Computed values

## tetragonal ordered Si₀.₅Ge₀.₅ (#119), +1% axial strain in the [110] direction
GGA-PBEsol results
volume per atom: 21 A^3/atom